Computed values

4H-SiC in P63mc, Cr on C's site, 4H polytype, quasi-cubic (k) C site, neutral, 2 unpaired electrons, Cr relaxed off the site, like an interstitial beside a vacancy, 1e20 defects/cm³, 300 K, relaxation-time approximation by PBEsol (partly with r2SCAN force constants) + T-matrix and Boltzmann transport (remark: the same calculation in r2SCAN missed its lab check; leaves out scattering by the defect's spin or reorientation; from a small supercell, whose images affect the defect strongly) => frequency below which phonons contribute 50% of κ_L 2.3 THz, Λ_ph at 50% cumulative κ_ph 1900 nm
MgO in Fm-3m, interstitial Al, charge +1, no free-carrier scattering, 1e20 defects/cm³, 300 K, relaxation-time approximation by HSE06 (partly with r2SCAN force constants) + T-matrix and Boltzmann transport (remark: the same calculation in r2SCAN missed its lab check on dopants that give free carriers; the defect's scattering is probably a little low) => frequency below which phonons contribute 50% of κ_L 5.3 THz, Λ_ph at 50% cumulative κ_ph 19 nm
zinc-blende GaAs in F-43m, interstitial C, neutral, 2 unpaired electrons, 1e20 defects/cm³, 300 K, relaxation-time approximation by PBEsol (partly with r2SCAN force constants) + T-matrix and Boltzmann transport (remark: the same calculation in r2SCAN missed its lab check; leaves out scattering by the defect's spin or reorientation; from a small supercell, whose images affect the defect strongly) => frequency below which phonons contribute 50% of κ_L 1.2 THz, Λ_ph at 50% cumulative κ_ph 170 nm
InP, substitutional C on the In site (CIn), charge state -1, off-center C, free-carrier scattering neglected, defect concentration 1×10²⁰ cm⁻³, 300 K, RTA by PBEsol (partly with r2SCAN force constants) + T-matrix and Boltzmann transport (remark: the same calculation in r2SCAN missed its lab check on dopants that give free carriers; the defect's scattering is probably a little low; rough, as its electronic state depends on the k-points; the force constants are rough) => frequency below which phonons contribute 50% of κ_L 0.84 THz, Λ_ph at 50% cumulative κ_ph 600 nm